First-principles data

When the band of the Si-H stretch of SiH bonded to three Si (2 modes per cell) at the reacting site before the step Si-H* + HfI4 → Si-HfI3* + HI on H–Si(100)(2×1) with one Si–H bond per dimer atom (1.2 nm² cell) is calculated with rev-vdW-DF2 (remark: not checked against measurements), the infrared intensity per cell for polarization perpendicular to the surface is 34 km/mol. When Re_Si in β-Si3N4 (net spin 0 μB at charge -3 and 1 μB at charge -4) is calculated with HSE06 hybrid DFT (remark: one charge is never the lowest (negative U); an unsure charge correction; such barriers missed their lab check, and real ones can be far lower), the classical thermal barrier for electron capture from the 1D configuration-coordinate model, starting charge state -3 is 0.10 eV and the Marcus electron-capture barrier, q = -3 is 0.09 eV. We ran PBEsol + Landauer transport on Cu substituting for Al at the Σ5 (310)[001] symmetric tilt grain boundary in CsCl-type RuAl (3.55 solute atoms per nm²) (remark: the same calculation in r2SCAN missed its lab check on pure metals' clean boundaries; may not be converged) and found that its solute contribution to the specific grain boundary resistance is 0.17 fΩ m², its area-normalized resistance is 2.42 fΩ m², its R̄ is 76.0 % and its Landauer conductance per unit cross-sectional area is 0.3145 ×10¹⁵ S/m². We ran HSE06 ΔSCF on r2SCAN geometries on an In atom (neighbours O at 2.13, 2.19, 2.20 and 2.23 Å; H at 1.76 Å; nearest metal In at 3.26 Å; 1.76 Å from the defect) at an O vacancy holding one H (charge -1; as H on metal; the missing O was bonded to 3 In; nearest metals In at 2.1 Å, In at 2.4 Å, In at 2.5 Å, In at 3.2 Å and In at 3.6 Å) in amorphous form of In2O3 (remark: not checked against measurements; a learned potential made the glass; it may ionize in a larger cell; metals trap two of the electrons, and in HSE06 such forms are almost never as stable as charge +1; includes a lasting rearrangement of the glass; without the cell's charged background, about 0.2 eV higher per unit of positive charge) and found that its In 3d core-level binding energy shift relative to the In average in the defect-free film is 0.21 eV. When outward hopping of N at the Si termination of IrSi(011) (axes b < a < c, 1.3 N atoms/nm², from its most stable site 2.15 to 4.3 Å deep to that up to 2.15 Å deep) is calculated with r2SCAN+rVV10 on rescaled rev-vdW-DF2 geometries (remark: not checked against measurements; a whole plane shifted sideways, so it may depend on the slab's size), the effective barrier for the overall process, ZPE not included is 1.49 eV. When the gas-phase reaction TeH(NCO) → TeH + NCO is calculated with r2SCAN-D4//PBE0-D3(BJ) (remark: not checked against measurements; spin-orbit coupling is treated only roughly), the ΔH_diss(298 K) of the bond is 227.3 kJ mol⁻¹. When the reaction NbFCl3(g) + e⁻ → NbFCl2⁻(g) + Cl(g) is calculated with r2SCAN-D4//ωB97X-D3(BJ) (remark: not checked against measurements), the thermochemical reaction threshold ΔE(0 K) is 2.54 eV. When the H_i-N_i associate in wurtzite AlN (P63mc) (in its lowest form at each charge) is calculated with HSE06 hybrid DFT (remark: not checked against measurements), the (0/2−) transition level above the valence band is 4.39 eV, the dε(0/-2)/dP, referenced to the VBM is 4 meV/GPa and the d(E_C − E_T)/dp, 0/-2 level is 40 meV/GPa. We ran r2SCAN+rVV10+SOC on Cu_Sn defect in a free-standing 1T-SnS2 monolayer (remark: the same atoms are lower as another defect; such values missed their lab check) and found that its (2+/1+) double donor level above the valence band is -0.35 eV, its (2+/1+) double donor level below the conduction band is 2.31 eV, its vacuum-aligned ε(+2/+1) is -7.46 eV, its (1+/0) donor level above the valence band is 0.40 eV, its donor ionization energy (1+/0) is 1.55 eV and its vacuum-aligned ε(+1/0) is -6.71 eV. We ran ωB97X-D3(BJ) on gaseous NOI (name: iodooxonitrogen) and found that its ZPE correction is 0.167 eV. When a Si vacancy near the interface of SiO2 on 4H-SiC(11-20) (2.2 Å into the 4H-SiC from interface 2, at a site bonded to 4 C) is calculated with r2SCAN meta-GGA (remark: one site in one model; a metastable level in HSE06; the defect moves or rebonds away from this site; includes a wider rearrangement of the stack; the same calculation in HSE06 missed its lab check), the ε(+1/0) − E_VBM, 4H-SiC is 2.05 eV and the ε(0/-1) − E_VBM, 4H-SiC is 1.65 eV. When the homogeneous gas reaction in which TaCl5 and BH3 swap ligands to yield TaHCl4 and BH2Cl is calculated with PBE0-D3(BJ)//ωB97X-D3(BJ) (remark: not checked against measurements), the reaction enthalpy ΔH_r (298 K) is 18.5 kJ mol⁻¹. We ran HSE06 ΔSCF on r2SCAN+rVV10 geometries on an O atom (in C5H7O2; bonded to C, and to Al of the surface; accepting an H bond from O; one of 2 alike) of reacted acetylacetone (enol) (split into C5H7O2 (on Al) and H (on O)) on pristine α-Al2O3(0001) (coverage 0.73 per nm²) (remark: not checked against measurements; other products may be lower) and found that its shift in oxygen 1s binding energy from that of oxygen bonded to carbon in acetylacetone vapor is 0.19 eV. When YNiGa4 (Cmcm) (r2SCAN structure, axes a < c < b) is calculated with LAK, the areal ballistic conductance for transport normal to the (001) plane is 0.519 ×10¹⁵ S/m², the areal ballistic conductance for transport normal to the (100) plane is 0.544 ×10¹⁵ S/m², the areal ballistic conductance for transport normal to the (010) plane is 0.352 ×10¹⁵ S/m², the areal ballistic conductance for transport normal to the (110) plane is 0.531 ×10¹⁵ S/m², the areal ballistic conductance for transport normal to the (101) plane is 0.530 ×10¹⁵ S/m² and the areal ballistic conductance for transport normal to the (011) plane is 0.491 ×10¹⁵ S/m². When the reaction Si-OH + H2O → Si-OH + H2O of one molecule with one Si-OH bond in amorphous SiO2 (OH/Si = 1/6, modeled as Si36O75H6) (at one 1.62 Å bond picked for a low transition state, with the attacked Si bonded to 4 O, and the leaving O to 1 H and 1 Si at an angle of 114° to the bond) is calculated with r2SCAN+rVV10 (remark: the glass is a bond-switching model), the ΔZPE of the pre-reaction complex (vs. free molecule + bare glass) is 0.11 eV. We ran r2SCAN meta-GGA on an interstitial Y impurity in hydrogenated silicon carbonitride dielectric (amorphous SiCN:H, [H] = 39 at.%) (charge +1, mean over cells) (remark: the glass is a bond-switching model) and found that its q_Bader(Y) at the migration saddle is 1.89 e, its N↑ − N↓ at the saddle point of migration is 0 μ_B, its nearest-neighbor distance of Y at the transition state of migration is 1.99 Å and its glass strain energy at the top of the migration barrier is 5.15 eV.